* reaction Co(iPr-amd)2* → Co(CH3CH(CH2)NC(CH3)NCH(CH3)CH3)(iPr-amd)* + H* on Co/Si-terminated CoSi(100) precovered with 10.2 H per nm², 1.56 nm² cell, iPr-amd: N,N'-diisopropylacetamidinate: r2SCAN+rVV10//rev-vdW-DF2 (remark: the same calculation in rev-vdW-DF2 missed its lab check on clean surfaces' barriers; the energy of spin polarization is rev-vdW-DF2's; the clean surface was searched harder than the layer; the slab's lower magnetic state isn't used; may be bound too weakly, as this method favours another spin) transition-state energy relative to that on the clean surface, both referenced to the gas phase 2.39 eV
* gas-phase reaction GeCl3OH + H2O → GeCl2(OH)2 + HCl: transition-state theory with Eckart tunneling on ωB97M-V//ωB97X-D3(BJ) (remark: this method missed its lab check on rates) log10(k_∞/k_coll) at 100 °C -14.9, log10(k_∞/k_coll) at 200 °C -12.9, log10(k_∞/k_coll) at 300 °C -11.5, log10(k_∞/k_coll) at 400 °C -10.5
* zinc-blende ZnS(110), with one H2S for each top Zn, a third of them split into SH and H, band of the S-H stretch of weakly hydrogen-bonded SH2 bonded to Zn (the lower in wavenumber of 2 such; one mode per cell) at the reacting site before the step S-H* + HfCl4 → S-HfCl3* + HCl, 1.2 nm² cell: DFT (PBEsol) (remark: not checked against measurements) integrated IR absorption intensity per cell, polarised along the surface normal 34 km/mol
* amorphous InGaZnO_x (In/Ga/Zn molar ratio 1/3/6), Zn atom (neighbours O at 1.96, 1.98, 1.98 and 2.09 Å; nearest metal Zn at 2.71 Å; 2.54 Å from the defect) at an O vacancy (charge +2; the missing O was bonded to 2 Ga and 2 Zn; nearest metals Zn at 2.1 Å, Ga at 2.5 Å, Zn at 2.5 Å, Ga at 3.3 Å and Ga at 3.3 Å): HSE06 ΔSCF on r2SCAN geometries (remark: not checked against measurements; a learned potential made the glass; includes a lasting rearrangement of the glass; without the cell's charged background, about 0.2 eV higher per unit of positive charge) Zn 2p BE shift vs. mean Zn BE of the defect-free film 0.82 eV